First-principles data

compound & space group & case & theory & remark & mean electron mass [m_e] \\
\hline
hexagonal NaLiSO4 & P6_3 & - & r2SCAN meta-GGA & - & 0.61 \\
CsPbI2Br perovskite & P4/mmm & - & SCAN & - & 0.17 \\
monoclinic ScGaAl2N4 & Pm & - & DFT-LDA & - & 0.33 \\
orthorhombic In2AlPAs2 & Imm2 & shear strain of +3% between the [010] and [001] directions & DFT (PBEsol) & - & 0.05 \\
triclinic SrFe2P4O14 & P-1 & -3% (001) biaxial strain & rSCAN & not the ground state; doubtful & 7.76 \\
MgSiN2 & R3m & +3% biaxial strain in the (0001) plane, other dimensions held & AM05 & - & 0.23 \\
monoclinic GeSiO4 & C2 & uniaxially strained by -1% along [001] & DFT (PBEsol) & - & 0.63 \\
rhombohedral Li2BiNbO6 & R3 & uniaxially strained by +1.5% along [0001] & DFT (PBEsol) & - & 0.76 \\